crystal  symmetry  case  method  remark  result
TiW7  #229  neutral W vacancy defect (VW) (next to 2 Ti and 6 W), supercell of 32 atoms  HSE  -  mean density of states in a window of roughly ±0.4 eV centred on EF 0.461 states/eV per atom
Sr4MoO6  #167  In-on-Sr substitution (InSr) (6-fold site), substituted fraction x = 1/16  r²SCAN  -  mean density of states in a window of roughly ±0.4 eV centred on EF 0.256 states/eV per atom; near-EF spin polarization 99.95 %; total spin magnetic moment of the cell 9 μ_B; maximum site-projected spin moment 1.542 μ_B
Nb5Ir4Zn  #123  Ta-on-Nb substitution (TaNb) (site 2 of 3), substituted fraction x = 1/20  r²SCAN  -  mean density of states in a window of roughly ±0.4 eV centred on EF 0.759 states/eV per atom
HfZr3SeTe7  Pm  S substituting for Te (site 5 of 7), 1 in 14  HSE06+D3(BJ)  -  mean density of states in a window of roughly ±0.4 eV centred on EF 0.125 states/eV per atom
Cu2HgSnS2Te2  Fmm2  Zn substituting for Hg, 1 in 4  GGA-PBEsol  -  mean density of states in a window of roughly ±0.4 eV centred on EF 0.187 states/eV per atom
Nb3Mo3Al2C4  P3m1  neutral C vacancy (site 4 of 4), 48-atom cell  r²SCAN  -  mean density of states in a window of roughly ±0.4 eV centred on EF 0.470 states/eV per atom
ruthenium(III) iodide  #193  neutral I antisite on the Ru site (IRu), supercell of 24 atoms  rVV10  -  mean density of states in a window of roughly ±0.4 eV centred on EF 0.785 states/eV per atom
TiCu6Al  Pmm2  Ga substituting for Al, 1 in 4  r²SCAN  -  mean density of states in a window of roughly ±0.4 eV centred on EF 0.434 states/eV per atom
Zr5NbC6  #12  Si-on-C substitution (SiC) (site 2 of 2), substituted fraction x = 1/18  rev-vdW-DF2  -  mean density of states in a window of roughly ±0.4 eV centred on EF 0.235 states/eV per atom
Mg3Y3PdGa2  #157  Ca-on-Y substitution (CaY), substituted fraction x = 1/9  r²SCAN  -  mean density of states in a window of roughly ±0.4 eV centred on EF 0.694 states/eV per atom
V5Sb4  #87  W-on-vanadium substitution (W_{V}) (12-fold site), substituted fraction x = 1/15  r2SCAN+SOC  -  mean density of states in a window of roughly ±0.4 eV centred on EF 0.669 states/eV per atom
TiAuIn2  #123  -  SOGGA  -  mean density of states in a window of roughly ±0.4 eV centred on EF 0.555 states/eV per atom
PtTe  #166  Be-on-Pt substitution (BePt), substituted fraction x = 1/14  r2SCAN+rVV10  -  mean density of states in a window of roughly ±0.4 eV centred on EF 0.442 states/eV per atom
Nb2RuPd5  #55  neutral Pd antisite on the Ru site (PdRu), supercell of 32 atoms  HSE  -  mean density of states in a window of roughly ±0.4 eV centred on EF 0.638 states/eV per atom
TiMo5Al2  #166  Zn-on-Al substitution (ZnAl), substituted fraction x = 1/8  r²SCAN  -  mean density of states in a window of roughly ±0.4 eV centred on EF 1.073 states/eV per atom
UAuCu4  #216  Zn-on-Cu substitution (ZnCu), x_Zn = 25%  mTASK  not the ground state  mean density of states in a window of roughly ±0.4 eV centred on EF 0.553 states/eV per atom; near-EF spin polarization 69.55 %; total spin magnetic moment of the cell 2.135 μ_B; maximum site-projected spin moment 2.255 μ_B